Calculated properties

[DFT (r2SCAN)] NaTlHfF6 (P-31c): heat of formation = -3.38 eV per atom